Computed values

Li₁₇GdTa₁₈CO₃₅ (space group Cm, no. 8) / r2SCAN meta-GGA / formation energy: -2.50 eV per atom
NaLa₁₀Ru₆Rh₄Si₈O (space group Amm2, no. 38), ISPIN = 1 / r2SCAN meta-GGA / formation energy: -0.95 eV per atom
Mg31GeTe24S8 (space group Cmm2) / HSEsol / calculated bandgap energy: 1.43 eV
RbTaW₆S₁₄ (space group P6̄, no. 174) / the study of doping limits (r2SCAN+rVV10, against HSE06's band edges) / Fermi-level limit for hole doping, measured upward from the top of the valence band: 1.25 eV / n-type doping limit (E_CBM − E_F): 1.00 eV / doping limit (lesser of n-type and p-type): 1.00 eV
CaY₂Te₄ (space group R3̄m, no. 166) / DD-r2SCANH with spin-orbit coupling / offset of the lowest direct gap above the band gap computed with DD-r²SCANH: 0.77 eV
Mg₅TeSe₃S (space group P3m1, no. 156) / r2SCAN meta-GGA / bulk modulus K: 65 GPa
Nd₅B₄C₄Se₂S₃ (space group Cmce, no. 64) / r2SCAN+rVV10 / ρ: 5.88 g cm⁻³ / density of states at the Fermi energy: 0.073 per eV per atom
Li₄Sc₃Zr₇Ir₈Cu₃Sn₆Sb₄ (space group Pm, no. 6), (211) surface plane / r2SCAN meta-GGA (remark: may be polar) / E_surf: 1.73 J/m^2
LaCo₂Al (space group Pmma, no. 51) / r2SCAN meta-GGA (remark: the magnetic order is undecided) / largest local moment: 1.72 μB / magnetic polarization J: 0.00 T / magnitude of the spin polarization at the Fermi level: 0.00 % / lowest energy among non-FM spin configurations, referenced to FM: -1 meV per magnetic atom
Bi₁₂SbO₂₀ (space group I23, no. 197) / r2SCAN+rVV10 / ρ: 9.19 g cm⁻³ / cohesive energy: 4.07 eV per atom
Ba₃NiAs₂Cl₄ (space group P2₁/m, no. 11) / HSE06 hybrid DFT / calculated bandgap energy: 0.00 eV
MgZn(CN₂)₂ (space group I2₁2₁2₁, no. 24), (110) surface plane / r2SCAN meta-GGA / E_surf: 0.42 J/m^2
arsenopyrite-type RuSbS / r2SCAN+rVV10 / bulk modulus K: 148 GPa
long-period superstructure ε-Cu₃Sn / r2SCAN meta-GGA / ρ: 9.15 g cm⁻³ / energy relative to competing phases: 31 meV atom⁻¹ / cohesive energy: 3.71 eV per atom / density of states at the Fermi energy: 0.26 per eV per atom [experimental value: Cu3Sn (phase not stated): density 8.9 g/cm³ (298 K)]
Ti3NbN4 (space group Pm-3m) / r2SCAN meta-GGA / magnetic moment per atom: 0.00 μ_B/atom
Ba₃MoN₄ (space group Pbca, no. 61) / r2SCAN meta-GGA / G: 22 GPa / Young's modulus: 56 GPa